MgSi3C2N2 in Pmn21 was studied in r2SCAN, where its K_0 equals 211 GPa.
MgBeSi in P63/mmc was studied in r2SCAN, where its K_0 equals 74 GPa.
Within r2SCAN, antifluorite Be2B is found to have a K_0 of 148 GPa. In experiments on it, the bulk modulus is 126 GPa (ceramic, ultrasonic velocity).
Within r2SCAN, RbCrTiV2O8 in Cm is found to have a K_0 of 153 GPa.
ThHfN2 in R-3m, No. 166 was studied in PBEsol, where its K_0 equals 225 GPa.
Within r2SCAN, Hf6O2N in P-31m, No. 162 is found to have a K_0 of 193 GPa.
CoRuPS in Pmn2_1, No. 31 was studied in r2SCAN, where its K_0 equals 141 GPa.
SrMg2F6 in Pnma, No. 62 was studied in r2SCAN, where its K_0 equals 85 GPa.
LuSc7O4 in R3m, No. 160 was studied in r2SCAN, where its K_0 equals 107 GPa.
MoOsB3 in P6_3mc, No. 186 was studied in r2SCAN, where its K_0 equals 319 GPa.
Within r2SCAN, V2WRe in Fm-3m, No. 225 is found to have a K_0 of 284 GPa.
ordered InAs0.875P0.125 in F-43m, No. 216 was studied in r2SCAN+rVV10, where its K_0 equals 61 GPa.
Sc2Mg12N3 in P-3m1, No. 164 was studied in PBEsol, where its K_0 equals 56 GPa.
Within r2SCAN+U, FeNbO4 in Pmmn is found to have a K_0 of 214 GPa.
Pb2BiIn3S8 in C2/m, No. 12 was studied in r2SCAN, where its K_0 equals 52 GPa.
Mg3GaO in Pm-3m was studied in PBEsol, where its K_0 equals 72 GPa.
FeGaN2 in Pna2_1, No. 33 was studied in r2SCAN, where its K_0 equals 186 GPa.
Sn5Te7 in C2/m was studied in r2SCAN+rVV10, where its K_0 equals 31 GPa.
Within r2SCAN, Zr8C2N3 in C2/m, No. 12 is found to have a K_0 of 181 GPa.
KCdBr3 in R-3, No. 148 was studied in r2SCAN, where its K_0 equals 21 GPa.
Cd(NH3)2Cl2 in Cmm2 was studied in r2SCAN+rVV10, where its K_0 equals 26 GPa.
NaSnCl3 in R3c, No. 161 was studied in r2SCAN, where its K_0 equals 9 GPa.
Within r2SCAN, Li2ScHO2 in P-3m1, No. 164 is found to have a K_0 of 82 GPa.
Within r2SCAN+U, CaMnAlF7 in P2/m, No. 10 is found to have a K_0 of 69 GPa.